Calculated properties

Formula & Symmetry & Case & Functional & Remark & Result \\
\hline
monoclinic hafnium dioxide & P2₁/c & Mg_Hf-V_O complex, defect charge -1, S = 1/2, O position (3 × Hf, d_avg = 2.08 Å), ~C1 point symmetry & DFT-HSE06 & - & net spin on all the Hf atoms 0.61 electrons; net spin on all the Mg atoms 0.07 electrons; net spin on all the O atoms 0.32 electrons \\
zircon-type hafnium(IV) silicate & - & N_O-V_O complex, spin-1/2 center with charge 0, near-Cs symmetry & PBEsol on HSE06 geometries & this charge is never the stable one & net spin on all the Hf atoms 0.19 electrons; net spin on all the N atoms 0.12 electrons; net spin on all the O atoms 0.26 electrons; net spin on all the Si atoms 0.43 electrons \\
hafnium zirconate & Pc & N_O-V_O complex, polar orthorhombic phase, Hf and Zr in alternate (001) planes, charge 0, spin 1/2, on the O site with 1 Hf and 2 Zr at a mean 2.11 Å and the O site with 2 Hf and 2 Zr at a mean 2.19 Å, about C1 symmetry & PBEsol on HSE06 geometries & - & net spin on all the Hf atoms 0.20 electrons; net spin on all the N atoms 0.06 electrons; net spin on all the O atoms 0.30 electrons; net spin on all the Zr atoms 0.45 electrons \\
alpha-quartz silicon(IV) oxide & - & Hf_Si-Oᵢ complex, q = -1, S = 1/2, approximately C1 symmetry & DFT-HSE06 & - & net spin on all the Hf atoms -0.02 electrons; net spin on all the O atoms 1.03 electrons; net spin on all the Si atoms -0.01 electrons \\